First-principles data

FeCo3Ge (space group R-3m), (11-20) surface | r2SCAN | surface energy 2.02 J m-2
(0 0 1) La₂Pd₃Cd surface (space group Pnma, #62) | r2SCAN | surface energy 0.99 J m-2
ErNi2Al3 (space group P6/mmm), species: O2 | r2SCAN | energy release (−ΔE) on reactive uptake of O₂ 11.91 eV per molecule | first-step O₂ uptake by mass 6.6 %
BaNi2(AsO4)2 (space group R-3) | r²SCAN+U+rVV10 | bulk modulus B 75 GPa
Tl₉NdTe₆ (space group I4/m, #87) | r²SCAN+rVV10 | bulk modulus B 31 GPa
BiGa2S4 (space group P4/nnc) | r²SCAN+rVV10, without spin-orbit coupling, over all directions | electron effective mass 2.79 m₀
Be₇HgSn₈Sb₁₆ (space group I4̄, #82) | HSEsol | mass density 5.87 g/cm3 | decomposition energy (negative if stable) 10 meV/atom
La₃Co (space group Pnma, #62), He interstitial (Heᵢ) | r2SCAN | binding energy of a single interstitial He atom -1.13 eV | ΔV on adding one He atom 8.6 Å3 | change in total magnetization of the cell upon insertion of one He atom -0.16 μB
Zr₃Cd₃N (space group Fd3̄m, #227) | r²SCAN+rVV10 | mass density 8.15 g/cm3 | decomposition energy (negative if stable) 13 meV/atom | E_coh per atom 4.52 eV atom⁻¹ | total density of states (TDOS) at EF 0.73 per eV per atom
NaSnSbTe₃ (space group Imm2, #44) | HSE06 | calculated bandgap 0.00 eV
Pr₃GaO₆ (space group Cmc2₁, #36) | r²SCAN+rVV10 (remark: 4f moments left out) | magnetic moment 0.00 μB per atom
CuMg₃O₄ (space group I4/mcm, #140) | HSE06 | calculated bandgap 2.61 eV